[DFT (r2SCAN)] Co2AlInO8 (space group P-1): formation energy = -1.5 eV/atom
[hybrid DFT (HSE06)] Ti3Ga5 (space group Pmmm, #47) (remark: doubtful: it includes the strain energy of another functional's geometry): formation energy = -0.5 eV/atom
[PET-OMat-S (machine-learned potential)] NdCuAl (space group P-62m): formation energy = -0.4 eV/atom
[TPSS] TaIr2Al5 (space group I4/mmm) (remark: doubtful: it includes the strain energy of another functional's geometry): formation energy = -0.6 eV/atom
[N12] FeCoRuGe (space group P3m1, #156), P3m1 ordering, 33% unlike pairs (remark: doubtful: it includes the strain energy of another functional's geometry): formation energy = -0.2 eV/atom
[DFT-LDA] Rb3Cl2Br (space group P-3m1): formation energy = -2.1 eV/atom
[DFT (r2SCAN)] ordered Hg0.4Zn0.6S0.2Te0.8 (space group R3m, #160): formation energy = -0.4 eV/atom
[DFT (r2SCAN)] Li2MgCl4 (space group Cmmm, #65): formation energy = -2.1 eV/atom
[DFT (PBEsol)] InSbSTe2 (space group Cm, #8): formation energy = 0.0 eV/atom
[DFT (r2SCAN)] Ca2IrInO6 (space group C2/m, #12) (remark: doubtful: it includes the strain energy of another functional's geometry): formation energy = -2.1 eV/atom
[hybrid DFT (HSE06)] ZrGeW2Si2 (space group Amm2): formation energy = 0.1 eV/atom
[optB88-vdW] ordered Mg0.2Hg0.8S (space group P3m1, #156), P3m1 ordering, 10% unlike pairs (remark: doubtful: it includes the strain energy of another functional's geometry): formation energy = -0.6 eV/atom
[SevenNet-0 (machine-learned potential)] Bi4GeSe3 (space group P2/c) (remark: doubtful: it relaxed to a cell whose proportions differ from the given one's by over 8%): formation energy = -0.1 eV/atom
[r2SCAN+SOC] Nb2ZrTaW4Si4 (space group Amm2, #38): formation energy = -0.4 eV/atom
[DFT (PBEsol)] MgMnRh2 (space group Fm-3m) (remark: not the ground state): formation energy = -0.2 eV/atom
[PET-OMAD-S (machine-learned potential)] NaLuTe2 (space group P3m1, #156), P3m1 ordering, 38% unlike pairs: formation energy = -1.0 eV/atom
[r2SCAN+rVV10] ordered Ta0.5Nb0.5Pd3 (space group P-6m2, #187): formation energy = -0.4 eV/atom
[MACE-MPA-0 (machine-learned potential)] K5CuAs2 (space group R-3m, #166): formation energy = -0.3 eV/atom
[PET-MAD-S 1.6 (machine-learned potential)] Ti6AlGa2N3 (space group C2/m): formation energy = -1.3 eV/atom
[DFT (r2SCAN)] W2MoS6, nanosheet: formation energy = -0.9 eV/atom
[MACE-MPA-0 (machine-learned potential)] FeIr4AgGa2 (space group P4/mmm, #123) (remark: doubtful: it relaxed to a cell whose proportions differ from the given one's by over 8%): formation energy = -0.1 eV/atom
[DFT (PBEsol)] USb2 (uranium diantimonide) (space group Pa-3, #205): formation energy = 0.4 eV/atom [experimental value: USb2 (P4/nmm): formation enthalpy = -176 kJ/mol (298 K)]
[RPA@PBEsol] Nb6IrCo (space group I4/mmm, #139) (remark: doubtful: it includes the strain energy of another functional's geometry): formation energy = -0.1 eV/atom
[hybrid DFT (HSE06)] PtGeS (space group Pca2_1, #29) (remark: doubtful: it includes the strain energy of another functional's geometry): formation energy = -0.7 eV/atom